First-principles data

## TiSiO4 (Cmmm)
PBE0 results
computed Eg^dir: 3.355 eV